Computed values

crystal, space group, theory, lowest ω_opt(Γ) (< 0 if imaginary) [cm-1]
trigonal SrZrP2O8, "P-3m1, trigonal", DFT-r2SCAN, -41.02